{"compound": "SnGe7", "space_group": "Amm2", "method": "DFT (LDA)", "volume [Å³/atom]": 26}
{"compound": "SrMgS2", "space_group": "P4/mmm, No. 123", "method": "AM05", "remark": "without LO-TO splitting", "top optical phonon [cm-1]": 300}
{"compound": "ordered In0.8Ga0.2P0.2As0.8", "space_group": "R3m, No. 160", "system": "under uniaxial strain of +2.4% in the [0001] direction", "method": "optB88-vdW", "computed band gap [eV]": 0.0}
{"compound": "Al2NP", "space_group": "R3m", "method": "PBE+D3(BJ)", "lowest optical phonon at the zone centre (negative if imaginary) [cm⁻¹]": 150.0}